Computed values

α-cristobalite SiO2(101) with 4.9 single silanols per nm², I atom (bonded to In; accepting an H bond from O; one of 3 alike) of intact adsorbed InI3, coverage 0.61 per nm²
functional: PBEsol ΔSCF on r2SCAN+rVV10 geometries
remark: not checked against measurements
chemical shift ΔE_b of the iodine 3d5/2 binding energy relative to iodine bonded to indium in InI₃ vapour: -0.82 eV

AlN(101̄0) with NH₂ and H coadsorbed on all surface Al and N sites, respectively (one per site), reaction N-AlH2(NMe3)* + NH3 → N-AlH(NH2)(NMe3)* + H2 (co-reactant's ligand exchange; following N-H* + AlH3(NMe3) → N-AlH2(NMe3)* + H2; the grafted Al is bonded to one N and two NH2 of the surface), 0.93 nm² cell
functional: RPBE//r2SCAN+rVV10
remark: r2SCAN+rVV10 missed its lab check on barriers
reaction barrier with respect to the adsorbed initial state: 0.44 eV
E_TS relative to the separated reactants: 0.54 eV
E(TS) − E(adsorbed products): 0.99 eV
overall barrier height including desorption, max(E_j − E_i) over all states i and later states j: 0.62 eV

interstitial hydrogen near the 4H-SiC(11̄00)/SiO₂ interface, 1.8 Å into the amorphous SiO2 from interface 2, bonded to 1 O at charge +1, bonded to 1 C at charge -1
functional: HSE06
remark: one site in one model; the H stays a proton, with its electrons on the stack's own atoms; not converged with the cell's size; its depth differs with its charge; this method missed its lab check; includes rebonding
Franck–Condon level for 0 → -1 above the valence band top of 4H-SiC: 2.53 eV
E(q = -1, geometry of q = 0) − E(q = -1, relaxed geometry): 1.57 eV
mass-weighted atomic displacement on charge capture or emission, ΔQ (0/-1): 6.0 amu^½ Å

hexagonal lanthanum oxide (space group P3̄m1, no. 164), zinc-for-lanthanum substitution (ZnLa), charge 0, spin 1/2, about Cs symmetry, nucleus: La with 7 O at 2.34 to 2.80 Å, 2.8 Å from the atom with the most spin, mean of 2 alike
functional: PBEsol on HSE06 geometries
remark: a lower, rearranged state exists
site spin magnetisation (Voronoi-cell integration): -0.005 electrons

4H-silicon carbide, complex of a vanadium-for-silicon substitution and a fluorine-for-carbon substitution, 4H polytype, charge +2, spin 1, on the hexagonal site of C and the quasi-cubic site of Si, about C1 symmetry, nucleus: C with 3 Si at 1.85 to 1.86 Å and 1 V at 1.99 Å, 1.99 Å from the atom with the most spin
functional: r2SCAN on HSE06 geometries
remark: in a test radical the isotropic part was over 25% off the all-electron value
¹³C isotropic hyperfine parameter a_iso: -13.6 MHz
¹³C anisotropic hyperfine parameter b (A∥ = a + 2b): 0.21 MHz

2H-phase MoTe₂ (P63/mmc) with 1% I-for-Te substitution (dopant concentration 2.6×10²⁰ cm⁻³), bulk layered crystal, periodic array of neutral dopants, at the undoped r2SCAN+rVV10 lattice, no spin-orbit coupling
functional: TASK on r2SCAN+rVV10 geometries
remark: not checked against measurements; the sampled k-points may miss some valleys
Fermi level position above the CBM (pristine host, same electron density, compensating jellium): 0.048 eV

the gas-phase oxidative addition Rh(C2H4)(acac) + HF → RhH(C2H4)(acac)F, acac: acetylacetonate
functional: ωB97M-V//ωB97X-D3(BJ)
quantum tunnelling correction factor at 100 °C from the Eckart model for the highest transition state: 2
quantum tunnelling correction factor at 200 °C from the Eckart model for the highest transition state: 1.6
quantum tunnelling correction factor at 300 °C from the Eckart model for the highest transition state: 1.4
quantum tunnelling correction factor at 400 °C from the Eckart model for the highest transition state: 1.3

hydroxylated m-HfO₂(1̄11) with 2.3 terminal and 2.3 bridging OH groups per nm², band of the symmetric Hf-O stretch of OH bonded to two Hf (mixed with the bend of OH bonded to two Hf; Hf-O stretch of OH bonded to two Hf; 2 modes per cell) at the reacting site after the step O-H* + HfCl4 → O-HfCl3* + HCl, 1.3 nm² cell
functional: rev-vdW-DF2
remark: not checked against measurements; the product may have lower forms; less sure, as it couples to atoms that were held
IR intensity per cell from the dynamic dipole normal to the surface: 20 km/mol

initially bare TiN(100), then modified (N replaced by O: 1.4 per nm²), recoil ejection of Ti from the surface, kick along the outward normal to the Ti atom, which has 4 Ti-N and 1 Ti-O bonds to the surface and lies 0.20 Å below the highest atom, 0.71 nm² cell at 0 K
functional: r2SCAN
⟨d(Ti-N)⟩ to the surface before the kick: 2.06 Å
titanium–oxygen bond length to the surface before the kick: 2.22 Å
Bader effective charge of the struck titanium atom before momentum transfer: 1.76 e
pre-recoil average Bader net charge of the nitrogen atoms bonded to it: -1.75 e
pre-recoil average Bader net charge of the oxygen atoms bonded to it: -1.42 e

rutile tin dioxide, cadmium-for-tin substitution (CdSn), net spin 1 μB at charge -1 and 0 μB at charge -2
functional: r2SCAN
mass-weighted structural difference ΔQ = (Σ m_i ΔR_i²)^½ between charge states -1 and -2: 1.22 amu^½ Å
max. atomic displacement, -1/-2: 0.08 Å

antipolar orthorhombic (Pbca) ZrO2 with Mg on 3.12% of the cation sites and Nb on 6.25% of the cation sites, stress-free, one quasi-random Zr29Nb2MgO64 cell
functional: HSE06 on r2SCAN+rVV10 geometries
remark: not checked against measurements
calculated band gap E_g (counting any defect levels): 4.67 eV

the gas-phase dissociative electron attachment e⁻ + Fe(CO)4(N2) → Fe(CO)4⁻ + N2
functional: r2SCAN-D4//ωB97X-D3(BJ)
remark: not checked against measurements; the double hybrid and the other functionals disagree
reaction threshold energy from thermochemistry at 0 K: -1.87 eV

β-Ga2O3 (space group C2/m), Ge on Ga's site next to interstitial O, charge +1, at a 6-fold site of Ga and a 3-fold site of O, C1 symmetry
functional: r2SCAN
O-O bond distance at the defect site: 1.427 Å
total magnetic moment (spin contribution): 0 Bohr magnetons

adsorbate-free α-Al₂O₃(11̄02), ordered monolayer of the amine C12H27N (R-NH2 → RNH2*, R = dodecyl), 4.11 molecules per nm², 1 per cell
functional: optB88-vdW on rev-vdW-DF2 geometries
remark: not checked against measurements
energy change per molecule on reaction of the gas with the uncoated surface (negative if energy is released): -3.17 eV

amorphous Si-O-C network in which 9% of the atoms are C and none are H (model stoichiometry Si₄₂C₁₀O₆₄), reaction Si-C + H2S → Si-SH + H-C of one molecule with one Si-C bond, at one 1.97 Å bond picked for a low product, with the attacked Si bonded to 3 O and 1 C, and the leaving C to 4 Si at angles of 100°, 110° and 111° to the bond
functional: r2SCAN on r2SCAN+rVV10 geometries
remark: not checked against measurements; the glass is a bond-switching model
relative energy ΔE of the reactant complex (free gas + empty glass = 0): -0.15 eV

gas-phase dissociative electron attachment e⁻ + Co(MeCp)(C4H6) → Co(C4H6) + MeCp⁻, ligand: butadiene
functional: r2SCAN-D4//ωB97X-D3(BJ)
remark: not checked against measurements; the double hybrid and the other functionals disagree; a ground state's spin is unsure
reaction threshold energy from thermochemistry at 0 K: 2.68 eV

vanadium aluminum carbide (V₂AlC) (space group P6₃/mmc, no. 194), palladium-for-carbon substitution (Pd_{C})
functional: r2SCAN
remark: not checked against measurements
solution energy of Pd relative to bulk Pd and diamond: 6.00 eV

2H-tungsten diselenide (space group P6₃/mmc, no. 194), molybdenum–chlorine defect pair (MoW–ClSe), 2H polytype, at the measured lattice, charge +1, atom: Se with 2 W at 2.52 Å, 1 Mo at 2.53 Å and 1 Cl at 3.24 Å, 2.5 Å from the defect
functional: r2SCAN ΔSCF
remark: such values missed their lab check, which had only other elements
E_B(Se 3d) − E_B(Se 3d, perfect crystal): 0.40 eV
initial-state term of ΔE_B(Se 3d) (defective minus perfect crystal): 0.44 eV
screening contribution to the Se 3d binding-energy shift with respect to the pristine crystal: -0.04 eV

reaction Mo(PhEt)2* → Mo(PhEt)* + PhEt* on Mo(110), PhEt: ethylbenzene
functional: harmonic transition-state theory on rev-vdW-DF2
remark: this method missed its lab check on barriers; an adsorbate's ring lies on the surface, and has nearly left its metal; the path may rise further; only an estimate, as no saddle converged
lg(k_rev/s⁻¹) at 300 °C, site-normalised, unit coverages: -26.6

alpha-germanium, fluorine–sulfur defect pair (Fᵢ–S_{Ge}), at the measured lattice, charge +1, C3v symmetry, atom: the defect's S, with 4 Ge as neighbours
functional: r2SCAN
remark: the cell may be too small
largest eigenvalue of the on-site force-constant matrix (all other atoms held fixed): 6.65 eV/Å²
second-largest eigenvalue of the single-atom Hessian (all other atoms frozen): 6.62 eV/Å²
on-site force constant along the softest direction (all other atoms fixed): 4.64 eV/Å²

rhombohedral lanthanum aluminate, vacancy–silicon defect pair (VLa–SiAl), charge -2, atom: O with 1 Si at 1.79 Å, 1 Al at 1.96 Å and 3 La at 2.52 to 2.75 Å, 1.8 Å from the defect
functional: PBEsol ΔSCF on r2SCAN geometries
remark: such values missed their lab check
E_B(O 1s) − E_B(O 1s, perfect crystal): 0.05 eV

Ca/Ti co-substituted wurtzite AlN with cation-site fractions of 16.7% Ca and 16.7% Ti, (0001) film at 0% biaxial strain, one quasi-random Al32Ca8Ti8N48 cell, uniform polarization reversal through the layered hexagonal structure
functional: HSE06 on r2SCAN+rVV10 geometries
calculated band gap E_g (at the transition state): 1.54 eV

Mg at the Σ3 symmetric tilt boundary with (111) boundary plane and [11̄0] tilt axis in fcc Rh, one solute atom per 0.75 nm²
functional: r2SCAN
remark: only its sign was checked against measurements; the host has moments that may be an artifact
solute-induced change in the work of separation per solute atom in the Rice-Wang model, lowest-energy site on either fracture surface (negative = embrittling): -0.55 eV
change in work of separation per unit area (solute at its most stable site on either fracture surface): -0.12 J/m2

gaseous PdMe2(PMe3), name: dimethyl(trimethylphosphine)palladium
functional: r2SCAN-D4//ωB97X-D3(BJ)
remark: not checked against measurements
vertical ionization energy: 7.37 eV
first adiabatic ionization energy (cation relaxes to a rearranged structure): 5.79 eV
adiabatic electron affinity E_ea: 0.40 eV
negative-ion vertical detachment energy: 0.70 eV